Simulation summary

* h-BN (P63/mmc, #194), (B_N + V_N) complex, at the measured lattice, charge 0, spin 1/2, about Cs symmetry, nucleus: N with 3 B at 1.44 to 1.45 Å, 3.59 Å from the atom with the most spin, mean of 2 alike: r2SCAN on HSE06 geometries (remark: in a test radical the isotropic part was over 25% off the all-electron value) ¹⁴N Fermi contact hyperfine constant 3.02 MHz, axial part b of the ¹⁴N hyperfine interaction (A∥ = a_iso + 2b) 0.89 MHz
* gaseous Ni(thd)2(tmeda), from the crystal with space group P21/c, 4 formula units per primitive cell: r2SCAN on an unrelaxed geometry taken from a crystal S = 0 − S = 1 energy difference 173 kJ/mol
* As on Si's site with added H near the interface of SiO2 on Si0.75Ge0.25(001) strained to Si, 3.5 angstroms inside the Si0.75Ge0.25 from interface 1: r²SCAN (remark: one site in one model; the passivant doesn't stay bonded at the defect; its depth differs with its charge; not checked against measurements) Eb (>0 bound) vs. interstitial H at 8.3 Å in Si0.75Ge0.25, EF = E_VBM(Si0.75Ge0.25) 0.09 eV, binding energy of H (positive for bound) referenced to the H interstitial 8.3 Å deep in Si0.75Ge0.25, EF at midgap of Si0.75Ge0.25 0.59 eV, hydrogen binding energy (> 0 if bound) relative to the interstitial 8.3 Å within Si0.75Ge0.25, EF at the CBM of Si0.75Ge0.25 0.59 eV
* one HCl molecule on free-standing graphene with a 16-atom hole (four rings, fused as in pyrene) whose 10 rim atoms are replaced by O: HSE06-D3(BJ) on r2SCAN+rVV10 geometries (remark: r2SCAN+rVV10 missed its lab check on the few such cases measured) energy of physisorption (negative if energetically favourable) -0.177 eV
* a-InZnO (In:Zn = 2:1), O atom (bonded to 2 In and 2 Zn; 2.87 Å from the defect) at an O vacancy holding one H (charge -1; as H on metal; the missing O was bonded to 3 In; nearest metals In at 1.9 Å, In at 2.0 Å, In at 2.7 Å, Zn at 3.0 Å and Zn at 3.1 Å): r²SCAN (remark: not checked against measurements; a learned potential made the glass; it may ionize in a larger cell; metals trap two of the electrons, and in HSE06 such forms are almost never as stable as charge +1; without the cell's charged background, about 0.2 eV higher per unit of positive charge; with the core hole its sign may differ) O 1s XPS binding energy shift (initial-state approximation) referenced to the mean of all O sites in the defect-free film 0.33 eV, ΔEB(O 1s, initial state) with respect to the same site in the defect-free cell 0.19 eV
* glassy In2O3, O atom (bonded to 3 In; 2.84 Å from the defect) at an O vacancy holding two H (charge 0; as two H on metals; the missing O was bonded to 4 In; nearest metals In at 2.0 Å, In at 2.2 Å, In at 2.3 Å, In at 2.4 Å and In at 3.3 Å): r²SCAN (remark: not checked against measurements; a learned potential made the glass; with the core hole its sign may differ) O 1s XPS binding energy shift (initial-state approximation) referenced to the mean of all O sites in the defect-free film -0.27 eV, ΔEB(O 1s, initial state) with respect to the same site in the defect-free cell 0.16 eV
* a-In–Ga–Zn–O with cation ratio In:Ga:Zn = 1:3:6, O atom (bonded to 3 Zn at 1.87 to 1.92 Å), defect-free quenched configuration #7: r2SCAN with semicore states (remark: such values missed their lab check; a learned potential made the glass; the sign means little, as η is near 1) NQCC C_Q for ¹⁷O -2.09 MHz
* W(NH2)2F4 + NH3 → W(NH2)3F3 + HF (gas-phase protonolysis): PW6B95-D3(BJ)//ωB97X-D3(BJ) (remark: the same calculation in ωB97M-V missed its lab check on activation energies) H(TS) − H(separated reactants) at 298 K on the singlet (S = 0) surface 71.2 kJ/mol
* NiCl2(10-14) carrying one additional NiCl2 formula unit, reaction Ni* + DME(g) → Ni(DME)* (DME = 1,2-dimethoxyethane) at the added Ni atom (originally bonded to 4 Cl), 1.44 nm^2 surface supercell: rev-vdW-DF2//r2SCAN+rVV10 (remark: not checked against measurements) ligand uptake energy (negative = exothermic) -1.38 eV
* AlAs (F-43m) at a substitutional S doping level of 3.4×10²⁰ cm⁻³ (As-site dopant fraction x = 1.56%), periodically repeated neutral dopants, lattice constants fixed at the undoped r2SCAN values, no SOC: HSE06 on r2SCAN geometries (remark: not checked against measurements) εF − εc 0.224 eV
* reactant complex of the gas-phase abstraction Sc(Me-amd)Cp2 + H → Sc(CH3NC(CH3)NCH2)Cp2 + H2, doublet; Me-amd: N,N'-dimethylacetamidinate: ωB97M-V//ωB97X-D3(BJ) (remark: not checked against measurements) enthalpy minus the summed enthalpies of the isolated reactants, all at 298 K 0.8 kJ/mol
* Si0.5Ge0.5(100)-(2×1):H (one H per dimer atom), etch step (*Ge)(*Si)(*SiH)Ge(OH) + H2O(g) → (*Si)(*SiH)Ge(OH)2 + *GeH (H2O breaking the Ge-Ge back bond), reacting Ge (pre-reaction bonds Ge–O 1.81, Ge–Si 2.40/2.47, Ge–Ge 2.45 Å), 2.45 Å bond broken, 1.22 nm² slab cell: transition-state theory on rev-vdW-DF2//r2SCAN+rVV10 (remark: r2SCAN+rVV10 missed its lab check on barriers; one random arrangement of the alloy) log10(r/s⁻¹) for barrier crossing per vacant site from the gas at 1 Torr and 25 °C -18.5, log10(r/s⁻¹) for barrier crossing per vacant site from the gas at 1 Torr and 250 °C -9.9, log10(r/s⁻¹) for barrier crossing per vacant site from the gas at 1 Torr and 600 °C -5.2, log10 of the rate constant in s⁻¹ for reaction from the adsorbed state at 25 °C -15.7, log10 of the rate constant in s⁻¹ for reaction from the adsorbed state at 250 °C -4.3, log10 of the rate constant in s⁻¹ for reaction from the adsorbed state at 600 °C 1.8